Calculated properties

h-BN (space group P63/mmc), Mg on B's site next to N on B's site, at the measured lattice, charge -1, atom: Mg with 4 N at 1.89 to 2.24 Å, part of the defect / r²SCAN ΔSCF (remark: such values missed their lab check, which had only other elements; the frozen core may make Mg's shifts 10 to 20% too large) / Mg 2p core-level binding energy shift relative to substitutional Mg on the B site in charge state -1: 0.29 eV / initial-state contribution to the Mg 2p core-level shift relative to substitutional Mg on the B site in charge state -1: 0.31 eV / final-state component of the Mg 2p CLS (vs. Mg_B with q = -1): -0.02 eV
β-Ga$_2$O$_3$, Mg-Si pair (Mg$_{Ga}$–Si$_{Ga}$), charge 0, on the Ga site with 6 O at 1.94 to 2.07 Å and the Ga site with 4 O at 1.84 to 1.87 Å, atom: Mg with 6 O at 2.00 to 2.12 Å, part of the defect / PBEsol ΔSCF on r²SCAN geometries (remark: such values missed their lab check, which had only other elements; the frozen core may make Mg's shifts 10 to 20% too large) / Mg 2p core-level binding energy shift relative to substitutional Mg on the Ga site in charge state -1: 0.52 eV